Computed values

[CCSD(T)//ωB97X-D3(BJ)] the gas-phase dissociation Si(vinyl)Cl → Si(vinyl) + Cl (remark: not checked against measurements): energy required to break the bond at T = 0 K = 4.50 eV
[r2SCAN-D4//ωB97X-D3(BJ)] gas-phase dissociation InH(OtBu) → In(OtBu) + H (remark: not checked against measurements): energy required to break the bond at T = 0 K = 1.04 eV
[r2SCAN-D4//ωB97X-D3(BJ)] gas-phase dissociation SiCl3(OMe) → SiCl3 + OCH3 (remark: not checked against measurements): energy required to break the bond at T = 0 K = 4.66 eV
[PBE0-D3(BJ)//ωB97X-D3(BJ)] gas-phase SeOF3 fragmenting into SeOF2 and atomic fluorine (remark: not checked against measurements): energy required to break the bond at T = 0 K = 0.94 eV
[ωB97M-V//ωB97X-D3(BJ)] gas-phase C2F5COF fragmenting into CF3CF2CO and atomic fluorine, parent molecule: pentafluoropropionyl fluoride (remark: not checked against measurements): energy required to break the bond at T = 0 K = 5.07 eV
[CCSD(T)//ωB97X-D3(BJ)] gas-phase dissociation AlH3(SMe2) → AlH3 + Me2S (remark: not checked against measurements): energy required to break the bond at T = 0 K = 0.88 eV
[ωB97M-V//ωB97X-D3(BJ)] gas-phase CuHF fragmenting into CuF and atomic hydrogen (remark: not checked against measurements): energy required to break the bond at T = 0 K = 1.89 eV
[B2GP-PLYP-D3(BJ)//ωB97X-D3(BJ)] loss of OH from IrCl2(OH) to give IrCl2 in the gas phase (remark: not checked against measurements; a ground state's spin is unsure): energy required to break the bond at T = 0 K = 2.69 eV